Computed values

Q³ α-cristobalite SiO2(101) surface (4.9 SiOH nm⁻²), band of the antisymmetric deformation of SiH3 bonded to O (2 modes per cell) at the reacting site after the step O-H* + SiH3(NiPr2) → O-SiH3* + HNiPr2, cell covering 1.6 square nanometres; rev-vdW-DF2 (remark: not checked against measurements; another conformer than in r2SCAN+rVV10; the product may have lower forms); surface-normal component of the infrared intensity per cell 1.3 km/mol
Si(110) covered with hydrogen except at the reacting site, band of the bend of SiH bonded to three Si (2 modes per cell) at the reacting site after the step Ge2H6(g) → Ge2H5* + H* (at two bonded surface atoms (bare Si and bare Si)), cell covering 1.3 square nanometres; r²SCAN+rVV10 (remark: not checked against measurements; the product may have lower forms); surface-normal component of the infrared intensity per cell 34 km/mol
bare Ru(0001), band of the antisymmetric deformation of CH3 bonded to C (mixed with the bend of CH bonded to two C and Ru; the highest in wavenumber of 3 such; 7 modes per cell) at the reacting site after the step Cu(acac)2 → Cu(acac)* + acac*, 1.0 nm² cell; r²SCAN+rVV10 (remark: not checked against measurements; the product may have lower forms); surface-normal component of the infrared intensity per cell 27 km/mol
(0001)-oriented β-Si3N4 with 6.0 NH2 and 6.0 NH surface species per nm², band of the antisymmetric N-H stretch of weakly hydrogen-bonded NH2 bonded to Si (one mode per cell) at the reacting site before the step N-H* + B2H6 → N-B2H5* + H2, cell covering 1.5 square nanometres; PBEsol (remark: not checked against measurements; rough, from few k-points); in-plane IR intensity per cell (x + y) 36 km/mol
amorphous HfO2 with 6.7 OH per nm², band of the O-H stretch of weakly hydrogen-bonded OH bonded to two Hf (one mode per cell) at the reacting site after the step O-H* + O-HfCl3* → (O)2HfCl2* + HCl (earlier: HfCl4 binds at O-H and loses Cl as HCl), 1.2 nm² cell; rev-vdW-DF2 (remark: not checked against measurements; one small patch, and a learned potential made the glass; the product may have lower forms); surface-normal component of the infrared intensity per cell 48 km/mol
pristine Mo(110), band of the umbrella of CH3 bonded to Al and Mo (one mode per cell) at the reacting site after the step AlHMe2 → AlMe2* + H*, cell covering 1.1 square nanometres; PBEsol (remark: not checked against measurements; the product may have lower forms); surface-normal component of the infrared intensity per cell 0.0 km/mol
hydroxylated α-Al2O3(0001) slab bearing 15.3 bridging OH per square nanometer of surface, band of the O-H stretch of OH bonded to two Al (the higher in wavenumber of 2 such; 2 modes per cell) at the reacting site before the step O-H* + Ru(EtCp)2 → O-Ru(EtCp)* + EtCpH, cell covering 1.4 square nanometres; r²SCAN+rVV10 (remark: not checked against measurements); surface-normal component of the infrared intensity per cell 25 km/mol
pristine Ir(111), band of the Mo-O stretch of O bonded to Ir and Mo (one mode per cell) at the reacting site after the step MoOCl4 → MoOCl3* + Cl*, cell covering 1.0 square nanometres; r²SCAN+rVV10 (remark: not checked against measurements; the product may have lower forms); surface-normal component of the infrared intensity per cell 0.1 km/mol
InGaZnO4 (amorphous, surface OH: 6.9 nm⁻²), band of the O-H stretch of OH bonded to two Zn (one mode per cell) at the reacting site before the step O-H* + MoO2Cl2 → O-MoO2Cl* + HCl, cell covering 1.2 square nanometres; PBEsol (remark: not checked against measurements; one small patch, and a learned potential made the glass); surface-normal component of the infrared intensity per cell 15 km/mol
pristine W(110), band of the skeletal bend at N bonded to two C and two W (mixed with the skeletal bend at W bonded to N and 10 W; the 3rd highest in wavenumber of 3 such; one mode per cell) at the reacting site after the step SiMe3(NMe2) → SiMe3* + NMe2*, cell covering 1.1 square nanometres; r²SCAN+rVV10 (remark: not checked against measurements; the product may have lower forms); surface-normal component of the infrared intensity per cell 0.0 km/mol